DFT results

ZrCu12 intermetallic (I4/mmm) / r²SCAN / formation energy 0.0 eV per atom